We ran transition-state theory on optB88-vdW//r2SCAN+rVV10 (no better than guessing on published processes) on the initial uptake of Hf(NO3)4 after the inhibitor (dimethylamino)trimethylsilane (100 Pa; a layer with a one-molecule gap in each cell wherever it stays) on bare W(110) as against amorphous SiO₂ with 4.1 × 10¹⁴ OH/cm² (precursor partial pressure 10 Pa) (remark: r2SCAN+rVV10 missed its lab check on sticking probabilities; first steps on ideal surfaces, not a film's selectivity; one patch of a glass that a learned potential made; the slab has a lower form; this approach missed its lab check on selectivity; uptake on SiO2 may be too high; uptake on W(110) may be too high) and found that its log10[uptake rate on W(110) / uptake rate on SiO₂] at 150 °C is 1.2 and its log10[uptake rate on W(110) / uptake rate on SiO₂] at 250 °C is 1.3.